compound & space group & case & theory & result \\
\hline
Al$_{4}$PAs$_{3}$ & Pmm2 & (001) biaxial strain, ε = +1% & PBEsol & lowest zone-centre optic mode frequency (negative when imaginary) 86.50 cm-1 \\
indium gallium aluminum phosphide (In$_{3}$Ga$_{2}$Al$_{2}$P$_{7}$) & R3m & (10$\bar{1}$0) biaxial strain, ε = -1.2% & LDA & average electron effective mass 0.14 m_0 \\
iridium platinum silicide (IrPt$_{7}$Si$_{8}$) & Pm & - & MACE-MPA-0 (machine-learned potential) & bulk modulus B 199 GPa \\
Ge$_{2}$BiSbTe$_{5}$ & R3m & - & rev-vdW-DF2 & lattice parameter a 4.263 Å; lattice constant c 53.63 Å; mass per unit volume 6.575 g/cm^3; mean nearest-neighbour distance 2.974 Å; shortest Te–neighbor distance in the first coordination shell 2.841 Å; distance from tellurium to the furthest atom in its first coordination sphere 3.246 Å \\